Compound	Symmetry	System	Theory	Result
monoclinic barium silver titanium fluoride BaAg2TiF8	P2/m	point defect In_{Ti}, 1 in 4	r2SCAN meta-GGA	a 4.525 angstrom; unit-cell edge length b 7.616 angstrom; mean dopant-site bond length (CN = 6) 2.096 angstrom; lattice volume change on a per-atom basis -0.473 %
orthorhombic intermetallic La4GaSn3	Pmm2	point defect Pb_{Ga}, 1 in 4	r2SCAN meta-GGA	a 4.417 angstrom; unit-cell edge length b 4.815 angstrom; c-axis lattice parameter 11.93 angstrom; mean dopant-site bond length (CN = 2) 3.101 angstrom; lattice volume change on a per-atom basis 0.969 %
orthorhombic yttrium nickel silicide Y3Ni2Si2	Immm	-	r2SCAN meta-GGA	a 4.051 angstrom; unit-cell edge length b 4.139 angstrom; c-axis lattice parameter 16.79 angstrom; density 5.192 g/cm³; mean nearest-neighbor separation 2.563 angstrom; shortest nearest-neighbor distance 2.317 angstrom
hexagonal nickel indium bismuth antimonide Ni6In2BiSb	P-6m2	-	r2SCAN meta-GGA	a 4.203 angstrom; c-axis lattice parameter 10.32 angstrom
MoIr2Al	P4/mmm	Mn substituting for Ir, 1 in 16	r2SCAN meta-GGA	a 2.838 angstrom; c-axis lattice parameter 6.962 angstrom; mean dopant-site bond length (CN = 12) 2.677 angstrom; lattice volume change on a per-atom basis -0.555 %
hexagonal sodium beryllium antimonide NaBeSb	P63/mmc	point defect Se_{Sb}, 1 in 8	r2SCAN meta-GGA	a 4.114 angstrom; c-axis lattice parameter 9.332 angstrom; mean dopant-site bond length (CN = 3) 2.315 angstrom; lattice volume change on a per-atom basis -1.552 %
orthorhombic potassium lithium antimonide K2LiSb	Cmcm	-	HSE06 hybrid DFT	a 10.57 angstrom; unit-cell edge length b 8.630 angstrom; c-axis lattice parameter 6.268 angstrom; density 2.404 g/cm³; mean nearest-neighbor separation 3.119 angstrom; mean K–neighbor distance (13 nearest neighbors) 3.873 angstrom
In2Ga2PAs3	P-4m2	Cd substituting for Ga, 1 in 8	r2SCAN meta-GGA	a 4.128 angstrom; c-axis lattice parameter 11.82 angstrom; mean dopant-site bond length (CN = 4) 2.605 angstrom; lattice volume change on a per-atom basis 1.148 %
IrCo14Ni	P4/mmm	-	DFT (PBEsol)	a 4.955 angstrom; c-axis lattice parameter 6.972 angstrom
monoclinic AgGa2IS3	Cm	point defect Se_{S} (next to 2 Ag and 2 Ga), 1 in 15	HSE06 hybrid DFT	a 12.97 angstrom; unit-cell edge length b 3.761 angstrom; c-axis lattice parameter 7.368 angstrom; mean dopant-site bond length (CN = 4) 2.550 angstrom; lattice volume change on a per-atom basis 0.947 %
trigonal hafnium titanium vanadium selenide Hf2TiV2Se10	P-3m1	-	rVV10	a 3.642 angstrom; c-axis lattice parameter 30.23 angstrom
orthorhombic strontium yttrium gold selenide SrYAuSe3	Cmcm	point defect P_{Se} (6-fold site), 1 in 18	r2SCAN meta-GGA	a 4.160 angstrom; unit-cell edge length b 13.84 angstrom; c-axis lattice parameter 10.64 angstrom; mean dopant-site bond length (CN = 6) 2.772 angstrom; lattice volume change on a per-atom basis -0.077 %
trigonal intermetallic Pd2In3	P-3m1	point defect Y_{Pd}, 5.56% Y	r2SCAN meta-GGA	a 4.608 angstrom; c-axis lattice parameter 5.581 angstrom; mean dopant-site bond length (CN = 11) 3.039 angstrom; lattice volume change on a per-atom basis 2.844 %
TaW3Mo3N7	Cm	-	r2SCAN meta-GGA	a 7.566 angstrom; unit-cell edge length b 2.874 angstrom; c-axis lattice parameter 13.18 angstrom
monoclinic magnesium cadmium zinc telluride MgCdZn2Te4	Pm	-	r2SCAN meta-GGA	a 7.367 angstrom; unit-cell edge length b 4.452 angstrom; c-axis lattice parameter 7.683 angstrom
tetragonal intermetallic Mg12PdIn3	P4/mmm	-	r2SCAN meta-GGA	a 4.398 angstrom; c-axis lattice parameter 17.43 angstrom
tetragonal intermetallic BaAg2GaSn	P4/nmm	-	r2SCAN meta-GGA	a 4.810 angstrom; c-axis lattice parameter 10.88 angstrom
rhombohedral indium aluminum nitride In6AlN7	R3m	-	r2SCAN meta-GGA	a 3.469 angstrom; c-axis lattice parameter 59.85 angstrom
monoclinic Al2In3NP4	Cm	point defect Hg_{Al} (next to 4 P), 1 in 6	r2SCAN meta-GGA	a 6.799 angstrom; unit-cell edge length b 3.928 angstrom; c-axis lattice parameter 16.32 angstrom; mean dopant-site bond length (CN = 4) 2.525 angstrom; lattice volume change on a per-atom basis 1.135 %
orthorhombic indium aluminum nitride InAl6N7	Imm2	point defect Mg_{Al} (site 2 of 3), 16.7% Mg	r2SCAN meta-GGA	a 3.138 angstrom; unit-cell edge length b 22.50 angstrom; c-axis lattice parameter 4.546 angstrom; mean dopant-site bond length (CN = 4) 2.072 angstrom; lattice volume change on a per-atom basis 3.707 %
monoclinic Ag2In2S6Si	Cc	point defect Ga_{Si}, 1 in 4	r2SCAN meta-GGA	a 12.35 angstrom; unit-cell edge length b 7.142 angstrom; c-axis lattice parameter 12.27 angstrom; mean dopant-site bond length (CN = 4) 2.250 angstrom; lattice volume change on a per-atom basis 0.079 %
hexagonal titanium germanide Ti5Ge3	P63/mcm	point defect Ni_{Ge}, 1 in 12	r2SCAN meta-GGA	a 7.523 angstrom; c-axis lattice parameter 5.199 angstrom; mean dopant-site bond length (CN = 11) 2.708 angstrom; lattice volume change on a per-atom basis -0.687 %
coloradoite (mercuric telluride)	-	point defect P_{Hg}, 1 in 16	r2SCAN meta-GGA	a 6.579 angstrom; mean dopant-site bond length (CN = 4) 2.750 angstrom; lattice volume change on a per-atom basis 0.181 %
hexagonal intermetallic Cu7Zn2	P-62m	-	r2SCAN meta-GGA	a 6.954 angstrom; c-axis lattice parameter 2.568 angstrom; density 8.887 g/cm³; mean nearest-neighbor separation 2.459 angstrom; shortest nearest-neighbor distance 2.433 angstrom
tetragonal intermetallic Hf2Ga2Al	P4/mbm	point defect Sc_{Hf}, 1 in 16	r2SCAN meta-GGA	a 6.647 angstrom; c-axis lattice parameter 4.015 angstrom; mean dopant-site bond length (CN = 15) 3.126 angstrom; lattice volume change on a per-atom basis 0.237 %
Nb2Tl5S4Cl9	Immm	Hg substituting for Tl (6-fold site), 1 in 10	r2SCAN meta-GGA	a 6.999 angstrom; unit-cell edge length b 9.916 angstrom; c-axis lattice parameter 15.55 angstrom; mean dopant-site bond length (CN = 6) 3.547 angstrom; lattice volume change on a per-atom basis 1.006 %
CaLa2Ag6	P6/mmm	-	r2SCAN meta-GGA	a 8.284 angstrom; c-axis lattice parameter 3.683 angstrom; density 7.322 g/cm³; mean nearest-neighbor separation 2.937 angstrom; shortest nearest-neighbor distance 2.746 angstrom
orthorhombic intermetallic Sc4IrAl3	Pmmm	-	r2SCAN meta-GGA	a 3.479 angstrom; unit-cell edge length b 4.635 angstrom; c-axis lattice parameter 9.143 angstrom
trigonal barium magnesium fluoride Ba2MgF6	P-3m1	point defect O_{F}, 1 in 18	HSE06 hybrid DFT	a 5.789 angstrom; c-axis lattice parameter 4.519 angstrom; ⟨dNN⟩ at the dopant site 2.068 angstrom; lattice volume change on a per-atom basis 0.651 %
orthorhombic cadmium zinc oxide CdZn5O6	C222	-	r2SCAN meta-GGA	a 4.645 angstrom; unit-cell edge length b 13.85 angstrom; c-axis lattice parameter 4.643 angstrom
rhombohedral LN	R3c	point defect Cr_{Nb}, 1 in 8	r2SCAN meta-GGA	a 5.110 angstrom; c-axis lattice parameter 13.82 angstrom; mean dopant-site bond length (CN = 6) 1.930 angstrom; lattice volume change on a per-atom basis -1.281 %
rhombohedral indium gallium telluride In3GaTe4	R-3m	-	r2SCAN meta-GGA	a 4.354 angstrom; c-axis lattice parameter 42.54 angstrom; density 6.594 g/cm³; mean nearest-neighbor separation 3.057 angstrom; shortest nearest-neighbor distance 3.041 angstrom